We ran RPBE on a C dangling bond (backed by three Si) near the interface of nitrided SiO2 on 4H-SiC(11-20) (0.7 Å into the 4H-SiC from interface 2, total charge 0, reaction: C• + H2 → C-H + H) (remark: one path at one site in one model; the same calculation in HSE06 missed its lab check) and found that its energy of the initial state with respect to the neutral dangling bond plus free H2 is 0.24 eV, its transition-state energy, E_TS, with the bare neutral dangling bond and H2 in the gas phase as the energy zero is 0.87 eV, its formation energy of the final state from the neutral dangling bond and gas-phase H2 is 0.48 eV and its ΔE(∞), reactants and products each at infinite separation is 0.32 eV.